1. Br2 Cl1 In1 Sr1 (P2_1/m, No. 11), biaxially strained by +1.2% in the (001) plane: HSE12s theoretical band gap 3.6 eV
2. Al3 Ga1 P2 Sb2 (P-4m2, No. 115), +1% uniaxial strain parallel to [001]: PBEsol theoretical band gap 0.7 eV
3. N2 Sc1 Y1 (Pmmn, No. 59), biaxially strained by -0.75% in the (001) plane: HSE06 theoretical band gap 0.9 eV
4. Mg3 Si2 Zn1 (Pn-3m, No. 224): HSE06 theoretical band gap 0.0 eV
5. Si2CN4 (Aea2), -2.4% uniaxial strain along [100]: PBEsol theoretical band gap 4.3 eV
6. As1 Cu1 Mg1 (P6_3mc, No. 186): HSEsol (remark: doubtful) theoretical band gap 0.5 eV
7. Cd1 Zn2 Zr1 (P4/mmm, No. 123): LDA theoretical band gap 0.0 eV
8. H1 O2 Pb1 V1 (P4/mmm, No. 123): AM05 (remark: not the ground state) theoretical band gap 0.0 eV
9. Au1 La1 Sb1 (P3m1, No. 156): rev-vdW-DF2 theoretical band gap 0.0 eV
10. AgCuZnGeS4 (I-4): r2SCAN theoretical band gap 0.7 eV
11. Ba2 O9 Sr1 W2 (R-3m, No. 166), shear strain of +1.12% between the [1-100] and [0001] directions: HSE06 theoretical band gap 4.1 eV
12. Li1 Mg1 Na1 Se2 (I-4m2, No. 119): SCAN0 theoretical band gap 3.9 eV